Relaxed structures from a DFT study of Al on Ga's site at the Ga core of the 30° Shockley partial in GaAs (F-43m)

They can include metastable forms and reference structures, such as a clean host or a free molecule. Learned potentials proposed many of the starting structures, and made any amorphous part.

The defect in the dipole's cell (AlAs288Ga287, charge -2), relaxed in r2SCAN:
576
Lattice="21.4436 -19.6645 0.9696 20.3312 19.6645 -0.8532 0 0 16.0337" pbc="T T T"
As 12.494 9.404 -0.365
Ga 28.729 10.24 -0.28
As 17.193 6.129 -0.19
As 24.153 6.126 -0.152
Ga 19.512 6.941 -0.154
Ga 26.459 6.944 -0.203
As 19.491 9.396 -0.164
As 26.431 9.394 -0.204
Ga 14.827 10.213 -0.236
Ga 21.808 10.213 -0.155
As 14.854 12.674 -0.206
Ga 24.217 3.674 -0.1
As 21.814 12.667 -0.117
Ga 17.186 13.487 -0.13
Ga 24.128 13.491 -0.141
As 24.159 15.943 -0.064
Ga 15.155 0.391 0.034
As 17.247 15.943 -0.043
Ga 19.579 16.776 -0.012
As 12.893 -0.437 0.063
Ga 26.859 -2.857 0.233
Ga 12.953 -2.892 0.264
As 31.641 -3.584 0.393
Ga 10.732 -6.252 0.473
Ga 31.623 -6.067 0.492
As 10.717 -3.846 0.475
As 8.4 -6.995 0.608
Ga 6.133 -2.871 0.744
Ga 33.997 -2.804 0.863
As 6.215 -0.409 0.935
Ga 3.958 0.42 0.981
As 41.198 -0.425 1.113
Ga 38.919 0.412 1.165
As 4.227 2.876 1.215
As 34.15 -0.36 1.277
Ga 6.595 3.666 1.291
As 6.642 6.134 1.377
Ga 34.489 3.751 1.51
As 34.529 6.189 1.541
Ga 8.986 6.925 1.548
Ga 11.328 10.253 1.612
As 11.415 2.794 1.673
As 32.189 2.996 1.679
As 13.686 6.122 1.714
Ga 29.91 7.002 1.675
As 29.895 9.438 1.698
Ga 13.727 3.658 1.784
As 27.623 6.137 1.793
Ga 16.011 6.94 1.799
As 16 9.399 1.781
As 22.964 9.391 1.845
Ga 18.325 10.213 1.837
Ga 25.274 10.209 1.809
As 25.269 12.657 1.845
As 9.514 -0.612 1.947
As 18.432 2.855 1.899
As 25.381 2.857 1.908
Ga 20.741 3.671 1.913
Ga 27.678 3.682 1.851
As 20.68 6.124 1.858
Ga 22.991 6.939 1.852
As 18.341 12.67 1.876
Ga 20.663 13.49 1.897
As 23.22 -0.419 2.043
As 30.04 -0.407 1.954
Ga 11.702 0.358 2.046
Ga 18.576 0.404 2.045
Ga 25.518 0.404 2.006
As 20.712 15.944 1.982
Ga 23.032 16.779 1.965
As 16.288 -0.419 2.074
As 18.727 -16.788 2.213
Ga 21.042 -15.959 2.183
As 21.043 -3.686 2.184
Ga 16.4 -2.87 2.199
Ga 23.353 -2.871 2.187
As 21.108 -13.502 2.255
Ga 16.501 -12.668 2.314
Ga 23.43 -12.685 2.267
As 16.505 -10.219 2.334
As 23.452 -10.228 2.291
Ga 18.813 -9.405 2.29
Ga 25.777 -9.415 2.336
As 18.791 -6.953 2.269
As 25.768 -6.957 2.305
Ga 14.157 -6.151 2.337
Ga 21.101 -6.138 2.254
As 14.11 -3.702 2.274
As 28.05 -3.678 2.281
Ga 30.371 -2.82 2.319
Ga 28.093 -6.135 2.375
Ga 32.164 0.657 2.387
As 30.45 -10.259 2.478
Ga 11.883 -9.44 2.459
As 11.87 -7.007 2.479
As 32.792 -6.933 2.533
Ga 9.556 -2.963 2.463
Ga 7.242 -6.186 2.631
As 7.255 -3.752 2.7
Ga 35.134 -6.149 2.756
As 35.188 -3.691 2.843
Ga 37.545 -2.89 2.941
Ga 7.536 0.384 2.932
As 2.822 -0.42 2.976
Ga 0.544 0.418 3.036
As 37.78 -0.436 3.154
Ga 35.499 0.366 3.248
As 7.788 2.831 3.3
As 35.614 2.855 3.464
Ga 10.165 3.587 3.601
As 10.163 6.076 3.584
Ga 33.38 6.997 3.564
As 12.495 9.407 3.644
Ga 31.084 3.852 3.693
As 31.051 6.266 3.683
Ga 12.49 6.929 3.691
Ga 28.74 10.232 3.725
As 14.931 2.847 3.83
As 28.841 2.864 3.843
As 17.191 6.125 3.819
Ga 26.465 6.953 3.803
As 19.491 9.394 3.844
As 26.435 9.401 3.803
Ga 14.826 10.22 3.773
As 14.847 12.684 3.805
As 21.915 2.854 3.929
Ga 17.246 3.669 3.883
Ga 24.216 3.672 3.907
As 24.159 6.126 3.854
Ga 19.51 6.939 3.855
Ga 21.808 10.213 3.853
As 21.818 12.668 3.89
Ga 17.181 13.49 3.883
Ga 24.133 13.492 3.866
As 24.174 15.946 3.942
Ga 22.053 0.402 4.036
Ga 28.911 0.383 3.979
As 17.235 15.945 3.977
Ga 19.567 16.777 4.002
As 12.806 -0.441 4.109
As 19.76 -0.417 4.052
As 26.627 -0.421 4.054
Ga 15.094 0.395 4.057
As 22.184 -16.784 4.179
Ga 17.578 -15.965 4.235
Ga 24.52 -15.959 4.193
As 17.573 -3.689 4.205
As 24.531 -3.692 4.216
Ga 19.872 -2.868 4.176
Ga 26.847 -2.865 4.25
As 17.641 -13.506 4.301
As 24.588 -13.5 4.273
Ga 19.953 -12.685 4.268
Ga 26.925 -12.693 4.339
As 19.968 -10.228 4.292
Ga 15.349 -9.405 4.348
Ga 22.285 -9.412 4.291
As 15.326 -6.959 4.332
As 22.268 -6.957 4.268
Ga 17.629 -6.139 4.273
Ga 24.587 -6.145 4.293
Ga 12.943 -2.89 4.277
As 13.049 -10.235 4.44
As 26.953 -10.227 4.353
As 29.298 -6.934 4.406
As 31.657 -3.583 4.398
Ga 29.287 -9.411 4.457
Ga 10.7 -6.17 4.485
Ga 31.628 -6.067 4.498
As 10.664 -3.726 4.49
As 8.396 -6.992 4.615
Ga 6.162 -2.894 4.746
Ga 34.037 -2.845 4.854
As 6.312 -0.432 4.9
Ga 32.249 0.653 4.867
Ga 4.03 0.413 4.968
As 41.154 -0.423 5.139
Ga 38.867 0.413 5.207
As 4.241 2.873 5.218
As 34.37 -0.431 5.278
Ga 6.602 3.671 5.292
As 6.645 6.137 5.38
Ga 34.51 3.753 5.487
As 34.537 6.191 5.544
As 32.226 2.978 5.642
Ga 8.99 6.923 5.556
Ga 11.327 10.254 5.621
As 11.394 2.796 5.68
As 13.681 6.115 5.724
Ga 29.904 7.012 5.715
As 29.893 9.446 5.721
Ga 13.72 3.648 5.798
Ga 27.669 3.687 5.829
As 27.618 6.142 5.801
Ga 16.007 6.936 5.807
As 15.999 9.396 5.787
Ga 18.325 10.209 5.845
Ga 25.274 10.207 5.819
As 30.238 -0.35 5.949
As 18.436 2.856 5.907
As 25.375 2.857 5.917
Ga 20.744 3.67 5.922
As 20.682 6.124 5.866
Ga 22.993 6.939 5.858
As 22.963 9.39 5.853
As 18.344 12.665 5.881
As 25.266 12.654 5.857
Ga 20.666 13.489 5.903
Ga 18.589 0.405 6.037
Ga 25.481 0.404 6.043
As 20.718 15.943 5.984
Ga 23.038 16.781 5.967
As 16.305 -0.421 6.056
As 23.194 -0.422 6.066
Ga 11.589 0.361 6.087
As 18.716 -16.788 6.225
Ga 21.035 -15.959 6.195
As 21.039 -3.687 6.196
Ga 16.403 -2.872 6.2
Ga 23.348 -2.873 6.199
As 21.105 -13.502 6.265
Ga 16.506 -12.665 6.319
Ga 23.428 -12.682 6.277
As 16.506 -10.217 6.344
As 23.453 -10.224 6.299
Ga 18.814 -9.404 6.3
Ga 25.78 -9.41 6.345
As 18.79 -6.953 6.281
As 25.776 -6.949 6.313
Ga 14.161 -6.153 6.34
Ga 21.099 -6.139 6.264
As 14.114 -3.705 6.276
As 28.074 -3.659 6.286
Ga 30.399 -2.784 6.317
Ga 28.104 -6.121 6.382
As 30.451 -10.261 6.488
Ga 11.882 -9.44 6.452
As 11.871 -7.008 6.454
As 32.789 -6.933 6.544
Ga 7.24 -6.193 6.644
Ga 9.54 -2.971 6.558
As 7.241 -3.759 6.728
Ga 35.129 -6.148 6.775
As 35.173 -3.688 6.878
Ga 37.525 -2.879 6.96
As 9.574 -0.604 7.017
As 2.848 -0.418 6.953
Ga 0.57 0.417 7.018
Ga 7.397 0.397 6.965
As 37.7 -0.419 7.204
Ga 35.408 0.445 7.335
As 7.764 2.834 7.309
As 35.599 2.902 7.484
Ga 10.155 3.576 7.618
As 10.157 6.069 7.596
Ga 33.377 6.988 7.57
Ga 31.083 3.733 7.679
As 31.071 6.183 7.681
Ga 12.486 6.926 7.7
As 12.494 9.404 7.652
Ga 28.729 10.24 7.737
As 14.939 2.844 7.838
As 28.812 2.887 7.841
As 17.193 6.129 7.827
Ga 26.459 6.944 7.814
As 26.431 9.394 7.813
Ga 14.827 10.213 7.78
As 14.854 12.674 7.81
Ga 28.996 0.442 7.913
As 21.914 2.853 7.94
Ga 17.248 3.673 7.889
Ga 24.217 3.674 7.917
As 24.153 6.126 7.865
Ga 19.512 6.941 7.863
As 19.491 9.396 7.853
Ga 21.808 10.212 7.862
As 21.814 12.667 7.9
Ga 17.186 13.486 7.887
Ga 24.127 13.491 7.876
As 26.697 -0.409 8.031
As 17.248 15.941 7.974
As 24.159 15.943 7.953
Ga 19.58 16.776 8.005
As 12.893 -0.437 8.081
As 19.738 -0.417 8.068
Ga 15.155 0.392 8.051
Ga 22.031 0.4 8.054
As 22.191 -16.785 8.183
Ga 24.526 -15.96 8.197
As 17.564 -3.688 8.216
As 24.54 -3.684 8.221
Ga 19.865 -2.869 8.186
Ga 17.579 -15.959 8.25
As 17.64 -13.501 8.311
As 24.59 -13.502 8.277
Ga 19.953 -12.683 8.278
Ga 26.927 -12.698 8.346
As 19.971 -10.226 8.3
Ga 22.287 -9.41 8.3
As 15.318 -6.962 8.343
As 22.273 -6.954 8.275
Ga 17.621 -6.139 8.283
Ga 24.592 -6.14 8.3
Ga 12.952 -2.891 8.281
Ga 26.858 -2.857 8.25
As 13.037 -10.233 8.447
As 26.953 -10.231 8.362
Ga 15.342 -9.41 8.357
As 29.294 -6.935 8.415
As 31.642 -3.584 8.41
Ga 29.285 -9.411 8.464
Ga 10.732 -6.252 8.491
Ga 31.623 -6.067 8.509
As 10.717 -3.846 8.492
As 8.399 -6.995 8.624
Ga 6.133 -2.872 8.761
Ga 33.998 -2.807 8.877
As 6.215 -0.409 8.952
Ga 3.958 0.42 8.998
As 41.2 -0.425 9.129
Ga 38.92 0.412 9.184
As 4.227 2.876 9.232
As 34.159 -0.365 9.297
Ga 6.595 3.666 9.307
As 6.642 6.134 9.393
Ga 34.49 3.747 9.528
As 34.529 6.187 9.557
Ga 8.986 6.924 9.564
Ga 11.328 10.252 9.629
As 11.414 2.794 9.69
As 32.189 2.998 9.694
As 13.686 6.122 9.73
Ga 29.91 7.002 9.693
As 29.895 9.439 9.716
Ga 13.727 3.658 9.801
As 27.623 6.138 9.81
Ga 16.011 6.94 9.816
As 16 9.399 9.798
Ga 25.274 10.209 9.826
As 18.432 2.855 9.916
As 25.381 2.857 9.926
Ga 20.74 3.671 9.93
Ga 27.678 3.682 9.868
As 20.68 6.124 9.875
Ga 22.991 6.939 9.869
As 22.964 9.391 9.862
Ga 18.325 10.213 9.854
As 18.341 12.669 9.893
As 25.269 12.657 9.862
Ga 20.663 13.489 9.914
As 9.514 -0.612 9.968
As 30.041 -0.407 9.971
Ga 25.518 0.405 10.024
As 20.712 15.944 9.999
Ga 23.032 16.779 9.982
As 16.288 -0.419 10.091
As 23.22 -0.419 10.061
Ga 11.703 0.359 10.063
Ga 18.576 0.404 10.062
As 18.727 -16.789 10.23
Ga 21.042 -15.959 10.2
As 21.043 -3.686 10.201
Ga 16.4 -2.87 10.216
Ga 23.353 -2.871 10.204
As 21.108 -13.503 10.272
Ga 16.501 -12.669 10.331
Ga 23.43 -12.686 10.284
As 23.451 -10.228 10.307
Ga 18.813 -9.405 10.307
As 18.791 -6.954 10.286
As 25.768 -6.957 10.322
Ga 21.101 -6.138 10.271
As 14.11 -3.702 10.291
As 28.05 -3.678 10.298
Ga 30.37 -2.82 10.335
As 16.505 -10.22 10.351
Ga 25.777 -9.415 10.352
Ga 14.157 -6.151 10.354
Ga 28.093 -6.135 10.392
Ga 32.168 0.658 10.392
As 30.45 -10.259 10.495
Ga 11.883 -9.441 10.476
As 11.87 -7.007 10.496
As 32.792 -6.934 10.549
Ga 9.556 -2.964 10.48
Ga 7.242 -6.186 10.649
As 7.254 -3.753 10.717
Ga 35.134 -6.151 10.772
As 35.189 -3.694 10.859
Ga 7.534 0.384 10.949
Ga 37.546 -2.891 10.958
As 2.822 -0.42 10.992
Ga 0.545 0.418 11.052
As 37.783 -0.438 11.171
Ga 35.502 0.362 11.265
As 7.788 2.831 11.316
As 35.615 2.851 11.482
Ga 10.165 3.586 11.618
As 10.162 6.076 11.601
Ga 33.381 6.995 11.581
Ga 31.085 3.85 11.711
As 31.052 6.264 11.701
Ga 12.49 6.929 11.708
As 12.495 9.406 11.661
Ga 28.74 10.232 11.743
As 14.93 2.847 11.847
As 17.19 6.125 11.836
Ga 26.464 6.953 11.82
As 26.435 9.401 11.82
Ga 14.826 10.22 11.79
As 14.847 12.683 11.822
As 21.915 2.854 11.945
As 28.842 2.864 11.86
Ga 17.246 3.669 11.9
Ga 24.216 3.672 11.924
As 24.159 6.126 11.871
Ga 19.509 6.939 11.872
As 19.491 9.394 11.861
Ga 21.808 10.213 11.87
As 21.818 12.668 11.907
Ga 17.181 13.489 11.9
Ga 24.133 13.492 11.883
Ga 28.914 0.383 11.996
As 17.236 15.945 11.994
As 24.174 15.946 11.959
Ga 19.567 16.777 12.019
As 12.806 -0.441 12.126
As 19.76 -0.417 12.069
As 26.629 -0.42 12.071
Ga 15.094 0.395 12.073
Ga 22.053 0.402 12.053
As 22.184 -16.784 12.196
Ga 24.52 -15.959 12.21
As 17.573 -3.689 12.222
As 24.531 -3.692 12.233
Ga 19.872 -2.868 12.193
Ga 17.577 -15.966 12.253
As 17.641 -13.507 12.318
As 24.588 -13.5 12.29
Ga 19.953 -12.686 12.284
As 19.968 -10.229 12.308
Ga 22.285 -9.412 12.308
As 15.326 -6.96 12.349
As 22.268 -6.957 12.285
Ga 17.629 -6.139 12.29
Ga 24.587 -6.145 12.31
Ga 12.943 -2.89 12.294
Ga 26.847 -2.865 12.267
Ga 26.925 -12.694 12.356
As 26.952 -10.228 12.37
Ga 15.349 -9.406 12.365
As 29.298 -6.935 12.423
As 31.655 -3.585 12.414
As 13.05 -10.236 12.456
Ga 29.287 -9.411 12.474
Ga 10.7 -6.17 12.502
Ga 31.627 -6.068 12.515
As 10.664 -3.726 12.507
As 8.396 -6.992 12.632
Ga 6.162 -2.894 12.764
Ga 34.035 -2.853 12.868
As 6.311 -0.432 12.917
Ga 32.259 0.648 12.875
Ga 4.03 0.413 12.986
As 41.156 -0.423 13.155
Ga 38.87 0.412 13.224
As 4.241 2.873 13.235
As 34.38 -0.445 13.295
Ga 6.602 3.671 13.308
As 6.645 6.137 13.397
Ga 34.513 3.752 13.508
As 34.538 6.19 13.562
Ga 8.99 6.923 13.572
Ga 11.327 10.253 13.638
As 11.394 2.796 13.697
As 32.229 2.973 13.658
As 13.681 6.115 13.741
Ga 29.905 7.011 13.732
As 29.893 9.445 13.738
Ga 13.72 3.648 13.815
Ga 27.67 3.687 13.846
As 27.618 6.142 13.818
Ga 16.007 6.936 13.824
As 15.999 9.396 13.804
Ga 25.273 10.207 13.836
As 18.436 2.856 13.924
As 25.375 2.857 13.934
Ga 20.743 3.67 13.939
As 20.681 6.124 13.883
Ga 22.993 6.939 13.875
As 22.963 9.39 13.87
Ga 18.325 10.209 13.862
As 18.344 12.665 13.898
As 25.267 12.654 13.874
Ga 20.665 13.489 13.92
As 30.244 -0.35 13.965
As 20.718 15.943 14.001
Ga 23.037 16.782 13.984
As 16.305 -0.421 14.073
As 23.195 -0.422 14.083
Ga 11.588 0.361 14.104
Ga 18.589 0.405 14.054
Ga 25.482 0.404 14.059
As 18.716 -16.788 14.243
Ga 21.035 -15.959 14.212
As 21.04 -3.687 14.213
Ga 16.403 -2.872 14.217
Ga 23.348 -2.873 14.215
As 21.105 -13.502 14.282
Ga 16.507 -12.665 14.336
Ga 23.428 -12.682 14.294
As 23.453 -10.224 14.316
Ga 18.814 -9.404 14.317
As 18.79 -6.953 14.298
As 25.776 -6.949 14.33
Ga 21.099 -6.139 14.281
As 14.114 -3.705 14.292
As 28.074 -3.659 14.303
Ga 30.399 -2.783 14.334
As 16.506 -10.217 14.36
Ga 25.78 -9.41 14.362
Ga 14.161 -6.153 14.357
Ga 28.104 -6.121 14.398
As 30.45 -10.261 14.504
Ga 11.883 -9.44 14.469
As 11.871 -7.008 14.47
As 32.789 -6.933 14.561
Ga 9.539 -2.97 14.575
Ga 7.24 -6.192 14.661
As 7.241 -3.759 14.745
Ga 35.129 -6.149 14.793
As 35.172 -3.69 14.896
Ga 37.525 -2.877 14.976
As 9.573 -0.604 15.035
As 2.848 -0.418 14.971
Ga 0.57 0.417 15.035
Ga 7.397 0.397 14.981
As 37.694 -0.415 15.218
As 7.764 2.834 15.326
Al 35.4 0.439 15.35
As 35.602 2.896 15.506
Ga 10.155 3.577 15.635
As 10.157 6.069 15.613
Ga 33.376 6.988 15.586
Ga 31.085 3.73 15.695
As 31.071 6.18 15.698
Ga 12.486 6.926 15.717
Ga 28.999 0.442 15.928
As 14.939 2.843 15.854
As 28.812 2.886 15.857
Ga 17.248 3.673 15.906
As 26.699 -0.409 16.047
As 21.914 2.853 15.956
As 19.738 -0.417 16.085
Ga 22.031 0.4 16.071
As 22.191 -16.784 16.2
Ga 24.526 -15.96 16.214
As 17.564 -3.688 16.233
As 24.54 -3.684 16.238
Ga 19.865 -2.869 16.203
Ga 17.578 -15.955 16.268
As 17.641 -13.499 16.328
As 24.59 -13.501 16.294
Ga 19.954 -12.682 16.295
As 19.971 -10.226 16.317
Ga 22.288 -9.409 16.317
As 22.273 -6.954 16.292
Ga 17.621 -6.139 16.3
Ga 24.592 -6.14 16.317
Ga 26.927 -12.698 16.363
As 26.953 -10.231 16.378
Ga 15.342 -9.41 16.374
As 15.318 -6.962 16.359
As 29.294 -6.935 16.432
As 13.037 -10.233 16.464
Ga 29.286 -9.411 16.481
